We ran HSE06 on Na2SrOsO6 [Fm-3m] and found that its electron effective mass is 0.78 m_e.
We ran r²SCAN+D3(BJ)-ATM on CsRb5OTe2 [Cm] and found that its electron effective mass is 0.32 m_e.
We ran r²SCAN+D3(BJ)+SOC on CuAl₂AsS₂ [I4̄m2] and found that its electron effective mass is 0.34 m_e.
We ran PBEsol+D3(BJ) on Ga₄AlP₄Sb [Imm2] and found that its electron effective mass is 0.18 m_e.
When PtS₂Cl₂ [C2/m] is calculated with LDA (VWN), the electron effective mass is 0.98 m_e.
We ran WC on CaTeF₆ [Fm3̄m] and found that its electron effective mass is 1.16 m_e.
When MgLa₂ZrO₆ [C2/m] is calculated with MS1 (remark: doubtful), the electron effective mass is 2.10 m_e.
When FrCs₃At₄ [Im3̄m] is calculated with GGA-PBEsol, the electron effective mass is 0.21 m_e.
When Ca₃BPO₃ [P6₃/mmc] is calculated with GGA-PBEsol, the electron effective mass is 0.31 m_e.
When NaCuHgSiS₄ [I4̄] is calculated with r²SCAN, the electron effective mass is 0.22 m_e.
When In₄AlSb₅ [I4̄m2] is calculated with r²SCAN, the electron effective mass is 0.02 m_e.
We ran WC on Ba₂AgP [R3m] and found that its electron effective mass is 0.33 m_e.